{"formula": "Ag2SnSTe2", "sg": "Cm, No. 8", "case": "Bi dopant on a Te site, 1 in 12", "xc": "PET-OMAD-S (machine-learned potential)", "substitution energy [eV]": 0.88}
{"formula": "La3Ga4Cl", "sg": "I4/mcm, No. 140", "case": "F dopant on a Cl site, 1 in 4", "xc": "r2SCAN meta-GGA", "substitution energy [eV]": -1.52}
{"formula": "Ni10Sn3", "sg": "P63/m, No. 176", "case": "In dopant on a Sn site, 1 in 6", "xc": "DFT-LDA", "remark": "doubtful: it includes the strain energy of another functional's geometry", "substitution energy [eV]": 0.37}
{"formula": "K2BeO2", "sg": "P21/c, No. 14", "case": "Cl dopant on an O site (next to 1 Be), 1 in 16", "xc": "MACE-MPA-0 (machine-learned potential)", "substitution energy [eV]": 1.33}